{"compound": "CuSnBiSe3", "space_group": "P21/m", "system": "(001) surface, 8.8 Å film", "method": "BEEF-vdW", "ionization potential [eV]": 4.80}
{"compound": "anti-ThCr2Si2-type BiLa₂O₂", "system": "Bi-site Y (Y_Bi), 1 of 5 replaced", "method": "HSE06", "substitution energy [eV]": 1.82}
{"compound": "Rh₃Cr(112̄0)", "space_group": "P6̄m2, No. 187", "system": "thickness t = 8.0 Å", "method": "r2SCAN", "mean distance to the nearest neighbour [Å]": 2.445, "distance between the film's outermost nuclei [Å]": 6.524, "shortest distance between two atoms [Å]": 2.290}
{"compound": "As2OS2", "space_group": "P1", "system": "sheet, 1 layer", "method": "HSE06+D3", "remark": "doubtful", "hole mass (harmonic mean over directions) [m_e]": 2.470}
{"compound": "Mg14AgIn", "space_group": "P4/mmm", "system": "neutral Mg vacancy (site 5 of 5), 32-atom cell", "method": "r2SCAN+SOC", "density of states within about 0.4 eV of the Fermi level [states/eV per atom]": 0.410}
{"compound": "Mg4SnS3Te2", "space_group": "Cm", "method": "HSE06", "onset of strong absorption (10 per μm) [eV]": 2.423, "reflectance at 589 nm [%]": 30.30, "refractive index at 589 nm": 3.449, "extinction coefficient at 589 nm": 0.009, "refractive index at 193 nm": 2.217, "extinction coefficient at 193 nm": 2.161}
{"compound": "Ga₂InP₃", "space_group": "C2, No. 5", "method": "HSE06", "lattice constant a [Å]": 12.50, "lattice constant b [Å]": 5.608, "lattice constant c [Å]": 7.940, "density [g/cm³]": 4.360, "mean distance to the nearest neighbour [Å]": 2.397, "β of the conventional cell [°]": 108.2}
{"compound": "L12 Rh₃Nb", "system": "Rh-site Si (Si_Rh), Si doping level: 4.17%", "method": "HSE06", "density of states within about 0.4 eV of the Fermi level [states/eV per atom]": 0.377}
{"compound": "Ba2RuO2Se2", "space_group": "C2/m", "method": "HSE12s", "calculated band gap [eV]": 1.46}
{"compound": "AlCu₇", "space_group": "Fm3̄m, No. 225", "system": "Al-site Zn (Zn_Al), 1 of 4 replaced", "method": "r2SCAN+SOC", "density of states within about 0.4 eV of the Fermi level [states/eV per atom]": 0.279}
{"compound": "AgCu₄NiIr", "space_group": "Cm, No. 8", "method": "HISS", "volume [Å³ per atom]": 12.8}
{"compound": "AuPd₂Ba", "space_group": "R3̄m, No. 166", "method": "r2SCAN", "energy of formation [eV per atom]": -0.57}